Compound	Space group	System	Functional	Remark	Result
MgGaN	P4/nmm	(001) surface, ending in Ga over N	r2SCAN	-	specific surface energy 1.3 J/m^2
CrVO4-type indium(III) phosphate	Cmcm, no. 63	(010) face, half a plane of In termination above 2 O, from the bulk band edges	HSE06	-	electron affinity (EA) 5.4 eV
Ca2B6O11	P21/c	Si on B's site, site 4e at 0.01 0.25 0.99	HSE06	-	charge-state transition level (-1/+1) referenced to the VBM 5.18 eV; charge-state transition level (-1/+1) under the CBM 2.34 eV
Pd2CeAs2	I4/mmm, no. 139	(001) face, half a plane of Ce termination above As	r2SCAN	-	specific surface energy 1.1 J/m^2
GaMg2PN4	Pmn21, no. 31	V_N, site 4b at 0.22 0.81 0.09	DD-RSH-CAM	further charges may be stable	charge-state transition level (-1/0) referenced to the VBM 3.59 eV; charge-state transition level (-1/0) under the CBM 1.32 eV
Al2CS	I-42d, no. 122	Er_Al	HSE06	4f levels left out	charge-state transition level (0/+1) referenced to the VBM 0.66 eV; charge-state transition level (0/+1) under the CBM 1.86 eV
m-hafnium dioxide	-	Nb_Hf-S_O	HSE06	some electrons of Nb_Hf–S_O(-2) may be the host's own; a level of Nb_Hf–S_O may be missing	total magnetic moment in charge state -2 1 Bohr magnetons
β-bismuth fluoride	-	(011) face, F termination above Bi, from the bulk band edges	r2SCAN	-	ionization potential (IP) 7.6 eV
chalcopyrite copper aluminum sulfide	I-42d, no. 122	V_Al	HSE06	further charges may be stable	charge-state transition level (-1/0) referenced to the VBM 0.65 eV; charge-state transition level (-1/0) under the CBM 2.51 eV; charge-state transition level (-2/-1) referenced to the VBM 1.23 eV; charge-state transition level (-2/-1) under the CBM 1.92 eV; charge-state transition level (-3/-2) referenced to the VBM 1.69 eV; charge-state transition level (-3/-2) under the CBM 1.46 eV
Ag2IrSc3	Cmmm, no. 65	(100) face, Ag2IrSc3 termination above Ag2IrSc3	r2SCAN	-	direction-averaged surface stress (tensile positive) 1.1 N/m
InZn2CuSe4	I-42m, no. 121	N_Se, in the growth that favours it most	r²SCAN with HSE06 band edges	-	E_f(q = 0, E_F = E_VBM) 3.27 eV; E_f(q = -1, E_F = E_VBM) 3.33 eV
TiCr2Te6	C2/m, no. 12	(20-1) face, 2 Te termination above Te	r²SCAN+rVV10	-	work function 5.4 eV
Zn2CaSrF8	I-4, no. 82	(101) face, F termination above Zn, from the bulk band edges	HSE06	-	electron affinity (EA) 2.3 eV
PdLaP	P63/mmc, no. 194	(10-10) face, half a plane of La termination above PdP	r2SCAN	-	work function 1.8 eV
KTe3O6F	R-3	(0001) surface, ending in K over 3 O, from the bulk band edges	r2SCAN	-	electron affinity (EA) 1.3 eV
rhombohedral boron carbide	-	Si_C, site 3a at 0 0 0	r²SCAN with HSE06 band edges	further charges may be stable	zero-phonon line for electron capture in charge state +1 1.63 eV; Franck-Condon shift d_FC for capture of an electron by a center of charge +1 0.28 eV; average phonon energy for electron capture in charge state +1 77 meV; classical barrier for electron capture by multiphonon emission at a center of charge +1 1.63 eV; peak photon energy emitted if electron capture by the +1 charge state is radiative 1.35 eV; PL band width W(300 K) for electron capture by the +1 state 0.36 eV
Ga2MnMo3C2	P3m1, no. 156	(0001) face, Mn termination above C and, on the other side, Ga termination above Mo, C, Mo, Ga and Mo	r2SCAN	-	avg. surface energy γ_s 1.86 J/m^2; isotropic part of the mean tensile surface stress 1.2 N/m
ordered ZnTe0.75Se0.25	P-43m, no. 215	F_Se	r²SCAN+rVV10 with HSE06 band edges	-	charge-state transition level (-1/+1) referenced to the VBM 1.38 eV; charge-state transition level (-1/+1) under the CBM 0.71 eV
Ag2ErTbSe4	Cmm2	terbium-on-silver antisite, under the most favorable growth conditions for the defect	r²SCAN with HSE06 band edges	further charges may be stable	E_f(q = +2, E_F = E_VBM) 0.28 eV
Co0.75Zn0.25PtF6	R-3, no. 148	statistically disordered mixed crystal	HSE06	-	calculated band gap 3.5 eV
Cu3Ag3P2S8	P1, no. 1	(010) face, 2 S termination above AgCu, from the bulk band edges	HSE06	-	electron affinity (EA) 3.5 eV
BeAg2SiSe4	I-4, no. 82	Si_Be	r²SCAN with HSE06 band edges	-	zero-phonon line for electron capture in charge state +1 1.54 eV; Franck-Condon shift d_FC for capture of an electron by a center of charge +1 1.22 eV
La2Zn17	R-3m	(11-20) surface, ending in 2 Zn over Zn	r2SCAN	-	work function 4.1 eV
Co3TbB2	P6/mmm, no. 191	(0001) face, 3 Co termination above TbB2	r2SCAN	-	work function 4.6 eV